Computed values

crystal & symmetry & system & functional & remark & result & experiment \\
\hline
CdI2-type nickel dioxide & - & cobalt-on-nickel substitution, biaxial ε_∥ = -0.5% on (0001), doping level 1/9 & LDA+U & doubtful: it relaxed to a cell whose proportions differ from the given one's by over 8% & net spin magnetic moment per cell 1 μ_B; largest on-site spin moment 0.953 μ_B & - \\
delafossite silver indium oxide(11-20) slab & R-3m & 9.9 Å slab & HSE06@PBE & - & IP 6.09 eV & - \\
CoNiGe2 & Pmc2_1 & - & DFT-LDA & - & DOS near E_F (about ±0.2 eV) 0.386 states/eV per atom & - \\
MgZnAl4O8 & F-43m & - & DFT (PBE) & - & electron effective mass m* 0.35 m0 & - \\
BaTeO3 & P21/m & (001) surface, 13.5 Å film & HSE06@PBE & - & IP 6.06 eV & - \\
NiSi & Pmmn & (010) surface, 8.2 Å film & PET-OMat-S (machine-learned potential) & - & γ_surf 1.66 J/m^2 & - \\
AgBi2S3Br & P21/m & (010) surface, 8.0 Å film & PBE+D3(BJ) & - & electron affinity (EA) 4.38 eV & - \\
Hf3Zr4Sn & Pmm2 & neutral Zr-on-Hf antisite (site 3 of 3), 32-atom cell & WC & - & DOS near E_F (about ±0.4 eV) 1.054 states/eV per atom & - \\
RbPb2AsBr2(11-20) slab & P-6m2 & 4.3 Å slab & r2SCAN meta-GGA & - & nearest-neighbor distance averaged over all atoms 2.964 angstrom; distance between the top and bottom atomic planes of the slab 2.257 angstrom; shortest interatomic distance 2.829 angstrom & - \\
NiPdSi & F-43m & (110) surface, 9.8 Å film & DFT (PBE) & - & workfunction 4.85 eV & - \\
beta-tin nitride(0001) slab & - & 5.2 Å slab & PET-MAD-S 1.6 (machine-learned potential) & - & γ_surf 1.73 J/m^2 & - \\
Au2AgSn & P-6m2 & (11-20) surface, 8.3 Å film & DFT-LDA & - & DOS near E_F (about ±0.2 eV) 0.319 states/eV per atom & - \\
Pt2GeSi & P21/m & (010) surface, 5.5 Å film & r2SCAN meta-GGA & - & workfunction 4.81 eV & - \\
LaScTaNbO8 & Cm & - & DFT (PBEsol) & - & calculated band-gap energy 3.09 eV & - \\
Ti8N5 & P-4m2 & neutral titanium vacancy defect (site 3 of 4), 26-site supercell & DFT-LDA & - & DOS near E_F (about ±0.4 eV) 0.587 states/eV per atom & - \\
Ta3Nb2VN6 & P-6 & - & r2SCAN+rVV10 & doubtful: it includes the strain energy of another functional's geometry & energy of mixing ΔE_mix (reference states: TaNbN2 and TaVN2, both in space group P-6) 15.96 meV per atom & - \\
Ga2AlAs2Sb(100) slab & Pmn2_1 & 4.1 Å slab & HSE06@PBE & - & calculated band-gap energy 2.18 eV & - \\
Ag2InGaTe4 & I-4 & - & PBE+D3(BJ) & - & energy of mixing ΔE_mix (reference states: AgInTe2 and AgGaTe2, both in space group I-42d) 1.344 meV per atom & - \\
AgAl3 & P4/mmm & biaxially strained by -1% in the (001) plane & DFT (PBE) & - & DOS near E_F (about ±0.4 eV) 0.319 states/eV per atom & - \\
6R-calcium disilicide & - & indium-on-silicon substitution (site 1 of 2), 1-in-16 replacement & r2SCAN meta-GGA & - & DOS near E_F (about ±0.4 eV) 0.130 states/eV per atom & - \\
ordered Ge0.5Si2.5N4 & I-4 & neutral antisite germanium on the silicon sublattice (site 1 of 2), pure-element reservoirs, 28-atom supercell & DFT (PBEsol) & - & defect formation energy 2.44 eV & - \\
Sc3NSe3 & P-62m & C substituting for N, 25% C & PBE+D3(BJ) & - & lattice constant a 6.652 angstrom; c lattice constant 3.559 angstrom; ⟨d_NN⟩ (dopant site, 3-fold coordination) 2.025 angstrom; relative change in mean atomic volume -0.141 % & - \\
TaWN2(100) slab & Imm2 & 8.8 Å slab & vdW-DF & - & DOS near E_F (about ±0.2 eV) 0.360 states/eV per atom & - \\
cadmium dolomite (MgCdC2O6) & - & lithium-on-magnesium substitution, 1-in-4 replacement & DFT (PBEsol) & doubtful: it includes the strain energy of another functional's geometry & substitutional energy 3.50 eV & - \\
Si2N2O & Cmc21 & (010) surface, 11.1 Å film & DFT (PBE) & - & γ_surf 2.01 J/m^2 & - \\
In2AlGaSn8P4 & P-6m2 & - & PET-MAD-S 1.6 (machine-learned potential) & - & enthalpy of formation 0.12 eV per atom & - \\
TiRe & - & (010)-oriented film, around 9 Å thick, {110} surface in the parent cubic setting & DFT (PBE) & - & lattice constant a 3.102 angstrom; unit-cell parameter b 4.318 angstrom; nearest-neighbor distance averaged over all atoms 2.639 angstrom; thickness d from the bottommost to the topmost atom 7.000 angstrom & - \\
CoPt & P2/m & (001) surface, 12.9 Å film & DFT (PBEsol) & - & DOS near E_F (about ±0.2 eV) 1.141 states/eV per atom; spin polarization P close to the Fermi level -59.19 %; largest on-site spin moment 1.912 μ_B & - \\
gallium niobate (GaNbO4) & C2/m & (110) face, 10.8 Å slab & DFT (PBE) & - & calculated minimum direct band gap 3.418 eV & - \\
FeCoB(010) slab & Ima2 & 5.0 Å slab & DFT (PBEsol) & - & workfunction 3.97 eV & - \\
ThSi2-type barium digermanide(110) slab & - & 8.3 Å slab & DFT (PBEsol) & - & workfunction 3.18 eV & - \\
rutile-type zirconia(100) slab & - & 12.3 Å slab & DFT (PBEsol) & doubtful: it includes the strain energy of another functional's geometry & γ_surf 1.20 J/m^2 & ZrO2 (phase not stated): mean surface energy 0.6 J/m² \\